Simulation summary

## a-Ta$_{2}$O$_{5}$ (4.7 OH/nm²), reaction O-[C4H12NSi]* + Ru(EtCp)2 → O-Ru(EtCp)* + [C4H12NSi]EtCp (Ru(EtCp)2 = bis(ethylcyclopentadienyl)ruthenium) at a full inhibitor layer of bis(dimethylamino)dimethylsilane (bound by SiMe2(NMe2)2 + H* → SiC4H12N* + C2H7N; 3.1 per nm²), 1.27 nm² slab cell, gas phase at 10 Pa
transition-state theory on HSE06-D3(BJ)//r2SCAN+rVV10 results
remark: not checked against measurements; from a constrained structure, not a true saddle; one patch of a glass that a learned potential made; the slab has a lower form; with estimated vibrations
k$_{B}$ T² d ln k/dT for the reaction from the adsorbed state at 250 °C: 6.09 eV
log10 k$_{fwd}$ (k$_{fwd}$ in s⁻¹, adsorbed reactant) at 250 °C: -46.6
decadic logarithm of the reaction probability per incident molecule at 250 °C: -59.6

## amorphous InGaZnO4 of low density (5.53 g/cm³), O atom (bonded to 2 In and 1 Ga; 3.20 Å from the defect) at an O vacancy (charge +2; the missing O was bonded to 2 In, 1 Ga and 1 Zn; nearest metals Ga at 2.2 Å, In at 2.3 Å, In at 2.6 Å, Zn at 3.7 Å and Zn at 3.7 Å)
r2SCAN results
remark: such values missed their lab check; a learned potential made the glass; includes a lasting rearrangement of the glass
C_Q(¹⁷O): 3.33 MHz
electric field gradient asymmetry parameter: 0.18